GGA-PBEsol run on tetragonal ordered Cs₀.₂₅K₀.₇₅AgF₃ (P422) finished: formation energy per atom = -1.85 eV per atom
rMS-RPBEl run on monoclinic La₃GaAl₄O₁₂ (Cm) (remark: doubtful: it includes the strain energy of another functional's geometry) finished: formation energy per atom = -2.88 eV per atom
r2SCAN meta-GGA run on orthorhombic In₃PAs₂ (Imm2) finished: formation energy per atom = -0.38 eV per atom
r2SCAN+D3(BJ)-ATM run on orthorhombic ordered Hg₀.₅Zn₀.₅S (Pmc2₁) finished: formation energy per atom = -0.64 eV per atom
optB86b-vdW run on Hf3Fe2In (P4/mmm) (remark: doubtful: it includes the strain energy of another functional's geometry) finished: formation energy per atom = -0.30 eV per atom
GGA-PBEsol run on orthorhombic Y₃Ge₄ (Cmcm) finished: formation energy per atom = -0.89 eV per atom
rVV10 run on InBi3SSeTe4 (Cm) finished: formation energy per atom = -0.27 eV per atom
MS-PBEl run on Os2Sb2TeS (P-1) (remark: doubtful: it includes the strain energy of another functional's geometry) finished: formation energy per atom = -0.08 eV per atom